Computed values

Calculations on a Co-for-Hf substitution in ZrHfO4 in Pc, No. 7 (polar orthorhombic phase, Hf and Zr in alternate (001) planes, charge +1, spin 1, about C1 symmetry, nucleus: Hf with 7 O at 2.01 to 2.55 Å, 4.09 Å from the atom with the most spin) with HSE06 (remark: a lower, rearranged state exists; the ground state is unsure) yield a net spin on the atom (in its Voronoi cell) of -0.006 electrons and a net d spin on the atom (in its PAW sphere) of -0.005 electrons.
With HSE06, we obtain for a Si-for-Hf substitution next to a Si-for-Hf substitution in baddeleyite-type HfO2 (charge +1, spin 1/2, about C1 symmetry, nucleus: Si with 5 O at 1.70 to 1.89 Å, part of the defect, 1.75 Å from the atom with the most spin) a net spin on the atom (in its Voronoi cell) of -0.007 electrons, a net s spin on the atom (in its PAW sphere) of -0.002 electrons and a net p spin on the atom (in its PAW sphere) of -0.004 electrons.
Calculations on a B-for-Si substitution next to a Ge-for-Si substitution in 4H-SiC (4H polytype, charge 0, spin 1/2, on the hexagonal site of Si and the hexagonal site of Si, about C1 symmetry, nucleus: C with 3 Si at 1.86 Å, with the most spin) with r2SCAN on HSE06 geometries yield a net spin on the atom (in its Voronoi cell) of 0.564 electrons.
With HSE06, we obtain for Ca on Y's site next to Zr on Y's site in cubic Y2O3 in Ia-3 (charge -1, spin 1/2, on the Y site with 6 O at a mean 2.28 Å and the Y site with 6 O at a mean 2.28 Å, about C1 symmetry, nucleus: Y with 6 O at 2.24 to 2.39 Å, 3.8 Å from the atom with the most spin) a net spin on the atom (in its Voronoi cell) of 0.124 electrons, a net s spin on the atom (in its PAW sphere) of 0.004 electrons, a net p spin on the atom (in its PAW sphere) of 0.017 electrons, a net d spin on the atom (in its PAW sphere) of 0.061 electrons and a net f spin on the atom (in its PAW sphere) of 0.004 electrons.
With r2SCAN on HSE06 geometries, we obtain for a Co-for-La substitution in hexagonal La2O3 in P-3m1, No. 164 (charge -2, spin 1, about C1 symmetry, nucleus: La with 7 O at 2.33 to 2.99 Å, 3.43 Å from the atom with the most spin, mean of 2 alike) a net spin on the atom (in its Voronoi cell) of -0.004 electrons.
Calculations on a N-for-P substitution next to a P-site vacancy in GaP (charge 0, spin 1/2, about C1 symmetry, nucleus: Ga with 1 N at 2.06 Å and 2 P at 2.44 to 2.45 Å, with the most spin) with HSE06 (remark: this charge is never the stable one) yield a net spin on the atom (in its Voronoi cell) of 0.410 electrons, a net s spin on the atom (in its PAW sphere) of 0.147 electrons, a net p spin on the atom (in its PAW sphere) of 0.158 electrons and a net d spin on the atom (in its PAW sphere) of 0.006 electrons.
Calculations on an interstitial F atom next to an interstitial O atom in zincblende SiGe in F-43m, No. 216 (an ordered alloy, charge 0, spin 1/2, about Cs symmetry, nucleus: Si with 4 Ge at 2.38 to 2.40 Å, 2.38 Å from the atom with the most spin) with DD-PBE0 on HSE06 geometries (remark: this charge is never the stable one; sensitive to the k-mesh) yield a net spin on the atom (in its Voronoi cell) of 0.048 electrons.
With DD-PBE0 on HSE06 geometries, we obtain for a substitutional C impurity next to a substitutional Te impurity in Si (charge +1, spin 1/2, about C3v symmetry, nucleus: Si with 4 Si at 2.34 to 2.41 Å, 3.76 Å from the atom with the most spin, mean of 6 alike) (remark: sensitive to the k-mesh) a net spin on the atom (in its Voronoi cell) of 0.010 electrons.
With PBEsol on HSE06 geometries, we obtain for Tc on Al's site in alpha-Al2O3 in R-3c (charge -1, spin 1/2, about C3 symmetry, nucleus: Tc with 6 O at 2.07 to 2.10 Å, part of the defect and with the most spin) a net spin on the atom (in its Voronoi cell) of 0.788 electrons.
With DD-PBE0 on HSE06 geometries, we obtain for a Ti-for-Zr substitution next to an O-site vacancy in baddeleyite (ZrO2) (charge -1, spin 1/2, on the O site with 3 Zr at a mean 2.09 Å, about C1 symmetry, nucleus: Ti with 6 O at 2.04 to 2.40 Å, part of the defect and with the most spin) a net spin on the atom (in its Voronoi cell) of 1.065 electrons.
With DD-PBE0 on HSE06 geometries, we obtain for Hf on Si's site next to N on O's site in α-quartz SiO2 in P3221 (charge +2, spin 1/2, about C1 symmetry, nucleus: Si with 4 O at 1.58 to 1.74 Å, 2.74 Å from the atom with the most spin) a net spin on the atom (in its Voronoi cell) of 0.002 electrons.
Calculations on a substitutional C impurity next to a substitutional N impurity in Ge (at the measured lattice, charge 0, spin 1/2, about C3v symmetry, nucleus: Ge with 1 C at 1.99 Å and 3 Ge at 2.47 to 2.50 Å, 1.99 Å from the atom with the most spin, mean of 3 alike) with HSE06 yield a net spin on the atom (in its Voronoi cell) of -0.011 electrons, a net s spin on the atom (in its PAW sphere) of -0.004 electrons, a net p spin on the atom (in its PAW sphere) of -0.020 electrons and a net d spin on the atom (in its PAW sphere) of 0.011 electrons.
With r2SCAN on HSE06 geometries, we obtain for a Mo-for-Ti substitution in tetragonal TiSrO3 in I4/mcm, No. 140 (charge 0, spin 1, about C4h symmetry, nucleus: Mo with 6 O at 1.96 to 2.02 Å, part of the defect and with the most spin) (remark: some of the distortion may be the host's own) a net spin on the atom (in its Voronoi cell) of 1.127 electrons.
Calculations on a substitutional Au impurity in diamond (C) (charge +1, spin 1, about C3v symmetry, nucleus: C with 4 C at 1.54 to 1.57 Å, 2.95 Å from the atom with the most spin, mean of 3 alike) with r2SCAN on HSE06 geometries yield a net spin on the atom (in its Voronoi cell) of 0.018 electrons.
Calculations on a Zn-for-Sn substitution next to an O-site vacancy in rutile SnO2 (charge +1, spin 1/2, about Cs symmetry, nucleus: Sn with 6 O at 2.04 to 2.08 Å, 4.77 Å from the atom with the most spin, mean of 2 alike) with PBEsol on HSE06 geometries yield a net spin on the atom (in its Voronoi cell) of 0.000 electrons.
Calculations on a La-for-Hf substitution next to a La-for-Hf substitution in HfSiO4 in I41/amd, No. 141 (charge -1, spin 1/2, about C2h symmetry, nucleus: Hf with 8 O at 2.07 to 2.33 Å, 4.51 Å from the atom with the most spin, mean of 2 alike) with HSE06 yield a net spin on the atom (in its Voronoi cell) of -0.004 electrons, a net p spin on the atom (in its PAW sphere) of 0.001 electrons and a net d spin on the atom (in its PAW sphere) of -0.005 electrons.
With PBEsol on HSE06 geometries, we obtain for a Fe-for-In substitution in InP (charge -1, spin 2, about D2d symmetry, nucleus: In with 4 P at 2.56 Å, 8.34 Å from the atom with the most spin, mean of 4 alike) (remark: a mean over unlike nuclei or directions; another electronic state than HSE06's) a net spin on the atom (in its Voronoi cell) of 0.002 electrons.